α-cristobalite SiO2(101) surface with 4.9 single silanol groups per nm², gain peak (mostly the umbrella of CH3 bonded to C) in the infrared difference spectrum (after less before, reacting groups only, field normal to the surface, 20 cm-1 line width) of the step O-H* + Mo(NtBu)2(NMe2)2 → O-Mo(NtBu)2(NMe2)* + HNMe2, 1.6 nm² cell / r2SCAN+rVV10 (remark: such values missed their lab check in r2SCAN+rVV10; the product may have lower forms) / harmonic wavenumber: 1370 cm-1
gaseous CrBr3⁻, quintet, anion of: chromium tribromide / ωB97X-D3(BJ) / harmonic wavenumber (mode 1 of 6 in ascending order): 39 cm-1 / harmonic wavenumber (mode 2 of 6 in ascending order): 58 cm-1 / harmonic wavenumber (mode 3 of 6 in ascending order): 95 cm-1 / harmonic wavenumber (mode 4 of 6 in ascending order): 180 cm-1 / harmonic wavenumber (mode 5 of 6 in ascending order): 300 cm-1 / harmonic wavenumber (mode 6 of 6 in ascending order): 318 cm-1
gaseous HONO⁻, doublet, anion of: nitrous acid / ωB97X-D3(BJ) / harmonic wavenumber (mode 1 of 6 in ascending order): 316 cm-1 / harmonic wavenumber (mode 2 of 6 in ascending order): 352 cm-1 / harmonic wavenumber (mode 3 of 6 in ascending order): 650 cm-1 / harmonic wavenumber (mode 4 of 6 in ascending order): 1152 cm-1 / harmonic wavenumber (mode 5 of 6 in ascending order): 1442 cm-1 / harmonic wavenumber (mode 6 of 6 in ascending order): 3765 cm-1
hydroxylated α-Al2O3(0001) surface with 15.3 bridging OH groups per nm², band of the O-H stretch of hydrogen-bonded OH bonded to two Al (the higher in wavenumber of 2 such; one mode per cell) at the reacting site after the step O-H* + Hf(OMe)4 → O-Hf(OMe)3* + MeOH, 1.4 nm² cell / rev-vdW-DF2 (remark: such values missed their lab check in r2SCAN+rVV10; the product may have lower forms) / harmonic wavenumber: 3300 cm-1